{"formula": "MoO3", "case": "2D sheet, +0.5% uniaxial strain in its plane, at right angles to a shortest lattice vector", "xc": "HSE03", "calculated band gap E_g [eV]": 2.98}
{"formula": "S4VW", "case": "2D sheet", "xc": "GGA-PBE", "formation energy [eV/atom]": -0.83}